Calculated properties

DFT (PBEsol) run on FeCo2B in Pnma, no. 62 finished: magnetic moment = 1.11 μB/atom
hybrid DFT (HSE06) run on Ba3Au8Sn3 in P-1, Al substituting for Sn (5-fold site), 1 in 6 finished: density of states within about 0.4 eV of the Fermi energy = 0.349 states/eV per atom